First-principles data

r²SCAN+rVV10 run on RbSiF5 (R3m) finished: ρ_calc = 2.79 g/cc, cohesive energy = 4.84 eV atom⁻¹